Simulation summary

formula & space group & case & theory & remark & ΔE$_{sub}$ [eV] \\
\hline
W$_{3}$MoSe$_{3}$Te$_{5}$ & P3m1 & substitutional Nb on the W site (next to 6 Se), 1 in every 9 substituted & r²SCAN+rVV10 & - & -1.52 \\
Fr$_{2}$AgBiCl$_{6}$ & Fm$\bar{3}$m & substitutional Zn on the Bi site, 1 in every 4 substituted & DFT-PBEsol & doubtful: a reported test of magnetic order or of stability may not show what is said of it & 0.67 \\